Calculated properties

the reaction Ru(cymene)* → Ru* + cymene* on Ru(0001), cymene: p-cymene
functional: RPBE//rev-vdW-DF2
remark: this method puts whole depositions too far uphill
reaction energy with each species adsorbed separately: 0.74 eV

SiH₂N(CH₃)₂* → N(CH₃)₂* + SiH₂* on Mo(111)
functional: RPBE//rev-vdW-DF2
remark: not checked against measurements
reaction energy with each species adsorbed separately: 0.06 eV

amorphous SiO₂ after drying, with exposed, strained Si and a free OH coverage of 1.4 per nm², reaction [C6H6N]* + Ru(tmm)(CO)3 → [C6H6N]Ru(tmm)(CO)2* + CO (Ru(tmm)(CO)3 = tricarbonyl(trimethylenemethane)ruthenium) at a full inhibitor layer of aniline (bound by aniline → C6H6N* + H*; 1.4 per nm²), less one molecule per cell,, 1.45 nm² cell
functional: rev-vdW-DF2//r2SCAN+rVV10
remark: not checked against measurements; one patch of a glass that a learned potential made; the separated products may be too high; the slab has a lower form
reaction energy to the fully separated products, referenced to the separated reactants: 1.58 eV